Simulation summary

BiCd2PO6 (Cmc2_1, No. 36) by AK13 (remark: doubtful) -> hole mass (harmonic mean over directions) 2.584 m_e
Al2Ga3InN6 (R3, No. 146), -3% (11-20) biaxial strain, out-of-plane dimension fixed by PBEsol -> hole mass (harmonic mean over directions) 0.600 m_e, energy relative to the unstrained cell 30.45 meV/atom, mean in-plane stress, positive in tension -14.58 GPa
anti-K2NiF4-type Ca4As2O, (100) plane strained biaxially by +1.5% by GLLB-SC -> hole mass (harmonic mean over directions) 0.419 m_e
FeCaAs2O6 (R3, No. 146) by OFR2 -> hole mass (harmonic mean over directions) 2.353 m_e, largest spin moment on one atom 3.916 μB, median energy of the optical transitions 2.446 eV
beta-zinc pyrovanadate (C2/m, No. 12) by PBEsol (remark: doubtful: it relaxed to a cell whose proportions differ from the given one's by over 8%) -> hole mass (harmonic mean over directions) 2.442 m_e
Hf2SnBa3O9 (P4/mmm, No. 123), P = 1.5 GPa by LDA -> hole mass (harmonic mean over directions) 1.196 m_e
GaScLa2O6 (C2/m, No. 12), same cell size and shape as La2ScAlO6 by r²SCAN+rVV10 -> hole mass (harmonic mean over directions) 1.205 m_e
ZrSiS4 (I41/a) by MGGAC -> hole mass (harmonic mean over directions) 0.622 m_e
ScHfNO2 (I212121) by r2SCAN -> hole mass (harmonic mean over directions) 0.951 m_e
Zn3Cd3S2Se4 (P3m1, No. 156) by TASK -> hole mass (harmonic mean over directions) 0.474 m_e
Zn3Mg2S5 (Imm2, No. 44), under uniaxial strain of +1% in the [010] direction by r2SCAN -> hole mass (harmonic mean over directions) 0.546 m_e, energy relative to the unstrained cell 0.493 meV/atom, uniaxial stress, positive in tension 0.766 GPa
C6H8N10O10 (P-1, No. 2) by rVV10 (remark: doubtful) -> hole mass (harmonic mean over directions) 2.720 m_e
Sr2Se3 (P-1, No. 2) by HSE06 (remark: doubtful) -> hole mass (harmonic mean over directions) 0.786 m_e
Hg3Mg2Te5 (I-4m2, No. 119) by r2SCAN -> hole mass (harmonic mean over directions) 0.175 m_e, median energy of the optical transitions 3.657 eV
C12H4Cl4S4 (P2_1/c, No. 14), P = 2 GPa by r²SCAN+D3(BJ)-ATM -> hole mass (harmonic mean over directions) 4.588 m_e
Be2Pb3S5 (I4/mmm, No. 139) by r2SCAN -> hole mass (harmonic mean over directions) 3.871 m_e
Hf2GeSiO8 (P2/m, No. 10), same cell size and shape as Hf2SnSiO8 by MS1 -> hole mass (harmonic mean over directions) 1.832 m_e
HfCd4SiO8 (P2/m, No. 10) by SOGGA11 -> hole mass (harmonic mean over directions) 2.709 m_e
C2H6Zn (P2_1/c, No. 14), P = 1 GPa by r²SCAN+D3(BJ) (remark: doubtful) -> hole mass (harmonic mean over directions) 2.029 m_e
AlSc2YN4 (C2/m, No. 12), (010) plane strained biaxially by +1% by PBEsol (remark: doubtful: the gap is so narrow that the bands may be inverted) -> hole mass (harmonic mean over directions) 0.396 m_e
Ga2Al2NP3 (Cm) by r2SCAN -> hole mass (harmonic mean over directions) 0.289 m_e
Cd2Pb2S3Se (R3m, No. 160) by PBEsol -> hole mass (harmonic mean over directions) 0.460 m_e
In3KSb2Te2 (P-4m2, No. 115) by SCAN+rVV10 (remark: doubtful: the gap is so narrow that the bands may be inverted) -> hole mass (harmonic mean over directions) 0.413 m_e
SnHf3O8 (P-4m2, No. 115) by PBEsol (remark: doubtful) -> hole mass (harmonic mean over directions) 1.673 m_e
C14H24Si2 (C2/m, No. 12) by MVS (remark: doubtful) -> hole mass (harmonic mean over directions) 3.078 m_e
n-butane (C4H10), (001) plane strained biaxially by -2.4% by SCC-DFTB+LJ (tight binding) -> hole mass (harmonic mean over directions) 4.154 m_e
germyl chloride (Cmc2_1, No. 36) by rVV10 (remark: doubtful) -> hole mass (harmonic mean over directions) 1.323 m_e
caesium hexafluoronickelate(IV) (Fm-3m, No. 225) by LDA -> hole mass (harmonic mean over directions) 2.927 m_e
CAl4Cl6O (R3m) by rev-vdW-DF2 (remark: doubtful) -> hole mass (harmonic mean over directions) 1.527 m_e
monoclinic benzene (C6H6), (001) plane strained biaxially by -3% by mTASK (remark: doubtful) -> hole mass (harmonic mean over directions) 2.757 m_e
AlIn2PAs2 (P3m1, No. 156) by MS1 -> hole mass (harmonic mean over directions) 0.151 m_e
Al5GaInP7 (R3m, No. 160), (0001) plane strained biaxially by -1% by r2SCAN -> hole mass (harmonic mean over directions) 0.403 m_e, energy relative to the unstrained cell 2.578 meV/atom, mean in-plane stress, positive in tension -1.974 GPa